Computed values

compound; case; functional; remark; result
amorphous In-Ga mixed oxide with a molar In-to-Ga ratio of 1:1; "Ga atom (neighbours O at 1.80, 1.83, 1.87 and 1.91 Å; nearest metal Ga at 3.07 Å), pristine, quenched model 1"; r²SCAN; "not checked against measurements; a learned potential made the glass"; initial-state Ga 1s binding-energy shift (relative to its element's mean in the defect-free film) 0.32 eV
a-InGaZnO4 (low density, 5.24 g/cc); "Ga atom (bonded to 4 O; 3.58 Å from the defect) at an O vacancy holding two H (charge +2; as one H on metal and a hydroxyl; the missing O was bonded to 2 In and 1 Ga; nearest metals Ga at 1.8 Å, In at 2.3 Å, In at 2.4 Å, Ga at 3.2 Å and In at 3.4 Å)"; r²SCAN; "not checked against measurements; a learned potential made the glass; without the cell's charged background, about 0.2 eV higher per unit of positive charge; with the core hole its sign may differ"; "initial-state Ga 1s binding-energy shift (relative to its element's mean in the defect-free film) 0.39 eV; initial-state Ga 1s binding-energy shift (relative to the same atom without the defect) -0.05 eV"
amorphous-phase Ga2O3; "Ga atom (bonded to 4 O; to 5 O without the defect; 2.28 Å from the defect) at an O vacancy holding one H (charge +1; as H on metal; the missing O was bonded to 3 Ga; nearest metals Ga at 1.8 Å, Ga at 2.0 Å, Ga at 2.3 Å, Ga at 3.1 Å and Ga at 3.2 Å)"; r²SCAN; "not checked against measurements; a learned potential made the glass; without the cell's charged background, about 0.2 eV higher per unit of positive charge; with the core hole its sign may differ"; "initial-state Ga 1s binding-energy shift (relative to its element's mean in the defect-free film) 0.30 eV; initial-state Ga 1s binding-energy shift (relative to the same atom without the defect) 0.09 eV"
amorphous Ga-Zn mixed oxide with a molar Ga-to-Zn ratio of 2:1; "Ga atom (bonded to 4 O; 3.74 Å from the defect) at an O vacancy holding one H (charge -1; as H on metal; the missing O was bonded to 2 Ga and 2 Zn; nearest metals Ga at 1.1 Å, Ga at 1.7 Å, Zn at 2.5 Å, Ga at 3.2 Å and Zn at 3.4 Å)"; r²SCAN; "not checked against measurements; a learned potential made the glass; metals trap two of the electrons, and in HSE06 such forms are almost never as stable as charge +1; includes a lasting rearrangement of the glass; without the cell's charged background, about 0.2 eV higher per unit of positive charge; with the core hole its sign may differ"; "initial-state Ga 1s binding-energy shift (relative to its element's mean in the defect-free film) -0.16 eV; initial-state Ga 1s binding-energy shift (relative to the same atom without the defect) -0.20 eV"
amorphous Ga-Zn mixed oxide with a molar Ga-to-Zn ratio of 5:1; "Ga atom (with a share of the trapped electrons; neighbours O at 1.91, 1.91 and 1.92 Å; nearest metal Ga at 2.48 Å; 2.0 Å from the defect) at an O vacancy holding one H (charge -1; as H on metal; the missing O was bonded to 3 Ga; nearest metals Ga at 1.3 Å, Ga at 2.0 Å, Ga at 2.4 Å, Ga at 3.0 Å and Ga at 3.5 Å)"; r²SCAN; "not checked against measurements; a learned potential made the glass; metals trap two of the electrons, and in HSE06 such forms are almost never as stable as charge +1; without the cell's charged background, about 0.2 eV higher per unit of positive charge; with the core hole its sign may differ"; "initial-state Ga 1s binding-energy shift (relative to its element's mean in the defect-free film) -0.22 eV; initial-state Ga 1s binding-energy shift (relative to the same atom without the defect) -0.40 eV"